Simulation summary

Task: estimate the r²SCAN with HSE06 band edges result for Mn3Pt on amorphous ZrO2 (remark: a learned potential made the glass; doubtful).
Answer: p-SBH 3.493 eV

Task: estimate the r²SCAN+rVV10 with HSE06 band edges result for monolayer bismuth oxychloride contacted by zirconium carbide (100) (remark: this method failed a lab check: a barrier's change between two contacts, against spectra).
Answer: p-SBH 3.847 eV

Q: What does r²SCAN with hybrid band edges give for a-Ge0.6Al0.4O1.8 on a gallium nitride substrate (remark: a learned potential made the glass)?
A: The valence band offset (VBO, barrier for holes) is 2.061 eV.

Task: estimate the r²SCAN with HSE06 band edges result for the MgRu–a-Al2O3 interface (remark: a learned potential made the glass; doubtful).
Answer: p-SBH 4.964 eV

Task: estimate the r²SCAN with HSE06 band edges result for the crystalline TaZrN2–a-HfO2 interface, with 4.5 interfacial O atoms per nm² (remark: a learned potential made the glass; doubtful).
Answer: p-SBH 3.601 eV

Q: What does r²SCAN with hybrid band edges give for a-Mg0.7B0.3O0.99N0.11 on a gallium nitride substrate (remark: a learned potential made the glass)?
A: The valence band offset (VBO, barrier for holes) is 1.508 eV.

Task: estimate the r²SCAN with HSE06 band edges result for the Mo3Ru–a-ZrO2 interface (remark: a learned potential made the glass; doubtful).
Answer: p-SBH 3.80 eV

Task: estimate the r²SCAN with HSE06 band edges result for the CoMg–a-ZrO2 interface (remark: a learned potential made the glass; doubtful).
Answer: p-SBH 4.333 eV